r2SCAN+D3(BJ) run on trigonal Ge2Sn3S4Se6 [P3m1, No. 156] finished: volumetric mass density = 5.185 g/cc, average distance from each atom to its closest neighbor = 2.590 Å, a-axis lattice constant = 3.669 Å, unit cell dimension c = 30.31 Å, Ge-site bond length averaged over the 6 nearest neighbours = 2.535 Å
DFT (PBEsol) run on orthorhombic Rb2P2SO5 [Imm2, No. 44] finished: volumetric mass density = 2.761 g/cc, average distance from each atom to its closest neighbor = 1.911 Å, a-axis lattice constant = 6.405 Å, lattice constant b = 8.302 Å, avg. 1NN shell distance (Rb site) = 3.478 Å
r2SCAN meta-GGA run on tetragonal NbPt2Al3 [P4/mmm, No. 123] finished: volumetric mass density = 10.30 g/cc, average distance from each atom to its closest neighbor = 2.693 Å, a-axis lattice constant = 2.897 Å, unit cell dimension c = 10.83 Å, Pt-site bond length averaged over the 8 nearest neighbours = 2.660 Å
r2SCAN meta-GGA run on LaCuSn [F-43m] finished: volumetric mass density = 7.000 g/cc, average distance from each atom to its closest neighbor = 2.914 Å, a-axis lattice constant = 6.729 Å, Cu-site bond length averaged over the 8 nearest neighbours = 2.914 Å
r2SCAN+D3(BJ) run on monoclinic La2ScSbTe6 [Cm, No. 8] finished: volumetric mass density = 5.605 g/cc, average distance from each atom to its closest neighbor = 2.962 Å, a-axis lattice constant = 21.07 Å, lattice constant b = 4.405 Å, unit cell dimension c = 7.772 Å, conventional-cell β = 96.32 °
r2SCAN meta-GGA run on rhombohedral SnCd4SeTe4 [R3m, No. 160] finished: volumetric mass density = 5.386 g/cc, average distance from each atom to its closest neighbor = 2.812 Å, a-axis lattice constant = 4.566 Å, unit cell dimension c = 59.33 Å, Sn-site bond length averaged over the 4 nearest neighbours = 3.115 Å
r2SCAN meta-GGA run on tetragonal ZrWMo2Si8 [P4/mmm, No. 123] finished: volumetric mass density = 6.789 g/cc, average distance from each atom to its closest neighbor = 2.607 Å, a-axis lattice constant = 3.215 Å, unit cell dimension c = 16.36 Å, Zr-site bond length averaged over the 10 nearest neighbours = 2.865 Å
r2SCAN+D3(BJ) run on Zr2SSeTe2 [P3m1] finished: volumetric mass density = 5.550 g/cc, average distance from each atom to its closest neighbor = 2.735 Å, a-axis lattice constant = 3.844 Å, avg. 1NN shell distance (Zr site) = 2.744 Å